At the DFT-PBEsol level, the (010) surface of MgBaS2 (#59) (12.5 Å film) shows an electron affinity of 2.67 eV.

At the DFT-PBEsol level, La2Ir (P-3m1) shows a volume of 33.3 Å³ per atom.

At the hybrid DFT (HSE06) level, Ni2Hf3Si3Ge (#8) shows a volume of 15.2 Å³ per atom.

At the DFT (LDA) level, the (110) surface of RhMo2V3 (#123) (6.4 Å film) shows a density of states within about 0.2 eV of the Fermi level of 1.150 states/eV per atom.

At the rVV10 level, Re2Mo2S5Te3 (#6) shows a density of states within about 0.4 eV of the Fermi level of 0.453 states/eV per atom.

At the mBEEF level, fluorite-type cobalt disilicide (#225) shows a density of states within about 0.4 eV of the Fermi level of 0.350 states/eV per atom.

According to DFT (LDA), a neutral nickel vacancy in Ni2H (#164) (27-atom cell) (remark: doubtful) has a net spin moment of the cell of 2.591 μB.

At the hybrid DFT (HSE06) level, a (100)-oriented film of Pt5Ti (about 10 Å thick, with Cu for the outermost Pt) shows a calculated band gap of 0.00 eV.